DFT results

DFT (PBEsol) gives Mg$_3$ZnN (space group No. 221) a lowest zone-centre optic mode frequency (negative when imaginary) of 143.6 1/cm, an EPC constant λ of 0.412 and an electronic mean free path at T = 300 K of 8.889 nm. DFT-LDA predicts that Au$_2$HgSiSe$_4$ (space group No. 121) has an average volume per atom of 24.4 Å³/atom. HSE06 hybrid DFT predicts that CdGe$_2$O$_5$ (space group No. 15) has a calculated VBM–CBM gap of 3.58 eV. HSE06 hybrid DFT gives Hf$_3$Sn (space group No. 223) a calculated VBM–CBM gap of 0.00 eV. PET-OMat-S (machine-learned potential) predicts that AuSbSe$_2$ (space group No. 166) (remark: without LO-TO splitting) has an ω$_{max}$(Γ) of 144 1/cm. mBEEF predicts that BaSr3Mg2As2P2 (space group Cm) has a ΔH$_{mix}$ relative to BaSr$_3$Mg$_2$As$_4$ (Cm) and BaSr$_3$Mg$_2$P$_4$ (Cm) of -4.840 meV per atom. MACE-MPA-0 (machine-learned potential) gives Fe2GaB2 (space group Cmmm) an average volume per atom of 9.0 Å³/atom. HSE06 hybrid DFT predicts that SrBeSbH (space group P3m1) (+1.5% uniaxial strain along [0001]) (remark: without LO-TO splitting) has an ω$_{max}$(Γ) of 1489 1/cm. DFT (PBEsol) predicts that Zn$_4$SeS$_2$Te (space group No. 82) (under biaxial strain of -2% in the (100) plane) has a calculated VBM–CBM gap of 1.44 eV. TPSSh gives AgGaTe2 (space group I-42d) a calculated VBM–CBM gap of 1.00 eV. As measured, it has a band gap of 1.32 eV (chalcopyrite, 300 K). DFT-LDA gives Ta$_3$W$_2$Mo (space group No. 156) a density of electronic states g(E) within roughly 0.2 eV on either side of the Fermi level of 0.699 states/eV per atom. HSE06 hybrid DFT predicts that ScCdGa (space group No. 187) has a density of electronic states g(E) within roughly 0.2 eV on either side of the Fermi level of 0.467 states/eV per atom, an average Fermi velocity of 6.432 10⁵ m/s, a G$_{VRH}$ of 49.12 GPa, a Young's modulus E in the Hill approximation of 121.8 GPa, a C11 of 152.6 GPa and a C12 of 58.60 GPa. r2SCAN meta-GGA predicts that LaGa$_4$ (space group No. 139) has an average volume per atom of 20.4 Å³/atom. r2SCAN meta-GGA predicts that Nb$_3$Zn (space group No. 221) has a ρ of 8.403 g/cm³, an average nearest-neighbor distance of 2.886 Å, a cell length a of 4.082 Å and a ⟨d$_{NN}$⟩ (Nb site, 12-fold coordination) of 2.886 Å. DFT (PBEsol) gives LaCu$_4$In (space group No. 216) (under biaxial strain of -1% in the (001) plane) an average volume per atom of 16.1 Å³/atom. r2SCAN meta-GGA gives BaPdCuSi (space group No. 160) a ρλ perpendicular to the c-axis of 11.05 10⁻¹⁶ Ω m² and a product of resistivity and electron mean free path along the c direction of 150.5 10⁻¹⁶ Ω m².